MoSi2N4/PbI2 van der Waals heterostructure by r²SCAN+rVV10 -> binding energy 13.12 meV/Å², spacing 3.517 Å, interface dipole -0.052 eV
Sr(0001) on a CuAl(001) substrate by r²SCAN+rVV10 -> work of separation 2.17 J/m², shortest distance across 2.93 Å, contact potential -1.51 eV
PtZn/GaN(0001) interface by r2SCAN meta-GGA -> interface energy 1.22 J/m²
AlP0.4375As0.5625/Ga0.625Al0.375As heterojunction, strained to GaAs (110) by HSE06+SOC -> electron barrier from the first layer into the second 0.341 eV, hole barrier from the first layer into the second -0.519 eV, calculated first layer's gap 1.989 eV, calculated second layer's gap 1.811 eV